Computed values

compound, symmetry, case, functional, remark, result, measured
InGaN2(010), "Cm, monoclinic", 8.4 Å film, DFT (PBEsol), -, E_vac − E_VBM 5.53 eV, -
ScGe2SbSe5, P3m1, "sheet, 1 layer", PET-OMat-S (machine-learned potential), doubtful: it includes the strain energy of another functional's geometry, heat of formation -0.61 eV per atom, -
tetragonal bismuth oxyiodide, "P4/nmm, tetragonal", "nanosheet, 2 layers", revPBE+D3(BJ), -, CBM depth below vacuum 4.90 eV, -
BiSb3Te6, -, "Sb(Te)× (site 2 of 6) in a sheet, 20-atom cell, from the pure elements", MACE-MPA-0 (machine-learned potential), -, formation enthalpy 0.59 eV, -
Ge5Si3, "P1, triclinic", "V(Si)× (site 1 of 6), 32-atom cell, Si-rich", SevenNet-l3i5 (machine-learned potential), -, formation enthalpy 1.58 eV, -
marcasite iron ditelluride(010), "Pnnm, orthorhombic", 12.3 Å film, DFT (PBE), doubtful: it includes the strain energy of another functional's geometry, surface energy per unit area 0.83 J m-2, -
RuAsN(100), "Pmn21, orthorhombic", 4.2 Å film, DFT (PBEsol), -, surface energy per unit area 1.70 J m-2, -
potassium hydride (KH), "Fm-3m, cubic", "(110)-oriented surface, 11.9 Å film", LAK, -, theoretical direct band gap 3.544 eV, -
Al2TeSe, "P63mc, hexagonal", -, HSEsol, -, theoretical largest eigenvalue gap in the neighborhood of the Fermi level 1.535 eV; theoretical energy gap between occupied and unoccupied states 1.535 eV, -
PbGe3STe3, "Pm, monoclinic", -, GW (G0W0@PBE), -, theoretical electronic band gap 0.44 eV, -
Ba2ZrSnO6, Fm-3m, "neutral Zr vacancy, 40-atom cell, from the pure elements", DFT (r2SCAN), doubtful: it includes the strain energy of another functional's geometry, formation enthalpy 18.06 eV, -
In4GaPAs4, "Imm2, orthorhombic", -, SevenNet-0 (machine-learned potential), -, volume 27.6 Å3/atom, -
YGe3, C2/c, "Zr substituting for Y, 1 in 8", DFT (r2SCAN), -, a-axis lattice constant 3.993 Å; unit-cell parameter b 20.89 Å; cell length c 3.899 Å; average distance from the dopant site to its 10 nearest neighbors 2.966 Å; per-atom volume change ΔV/V_0 -1.685 %, -
gallium (Ga), "Cmce, orthorhombic", "(010)-oriented surface, 3.8 Å film", DFT-LDA, doubtful: it includes the strain energy of another functional's geometry, surface energy per unit area 0.81 J m-2, Ga (Cmce): mean surface energy 0.767 J/m² (283 to 293 K)
WGeSi, "I4mm, tetragonal", -, DFT (PBEsol), -, electronic DOS in a window of about ±0.2 eV centered on the Fermi energy 0.161 states/eV per atom; average v_F 4.928 10⁵ m/s, -
Pb3GeSn2(010), "Imm2, orthorhombic", 7.0 Å film, DFT (PBEsol), -, electronic DOS in a window of about ±0.2 eV centered on the Fermi energy 0.632 states/eV per atom, -